According to r²SCAN, BaSr2PdO5 (Immm, #71) has a volume of 15.3 Å³ per atom.